First-principles data

DFT (PBEsol) gives a (010)-oriented Pd5NiGeSi2 surface in Amm2 (thickness t = 5.6 Å) a surface energy of 1.68 J/m2. MS-B86bl gives a neutral Cu antisite on the Au site (Cu_{Au}) in AuCu4Si in C2/m (supercell size: 24 atoms, reference: pure elements) (remark: doubtful: it includes the strain energy of another functional's geometry) a formation energy of 0.37 eV. hybrid DFT (HSE06) predicts that a neutral Al-on-Co antisite in IrCo2Al3 in P4/mmm (24-atom cell) has a density of states within about 0.4 eV of the Fermi level of 0.190 states/eV per atom, a spin polarisation near the Fermi level of 10.85 %, a net spin moment of the cell of 4.917 μB and a largest spin moment on one atom of 1.111 μB. PBEsol+DMFT predicts that a (10-10)-oriented NbMnAs surface in P-62m (thickness t = 5.6 Å) (remark: not the ground state) has a largest lasting moment of a d shell in the paramagnet of 3.122 μB and a largest instantaneous moment of a d shell of 3.363 μB. DFT (r2SCAN) gives GdO2 in C2/m a largest spin moment on one atom of 6.916 μB. N12 predicts that a (100)-oriented Hf2Rh2In surface in P4/mbm (thickness t = 11.3 Å) has a work function of 3.47 eV. DFT (r2SCAN) predicts that Ga4AsBi3 in P-43m has a density of states within about 0.4 eV of the Fermi level of 0.061 states/eV per atom. WC predicts that a (101)-oriented CaSc4Zn5 surface in P4/mmm (thickness t = 9.9 Å) has a density of states within about 0.2 eV of the Fermi level of 1.061 states/eV per atom.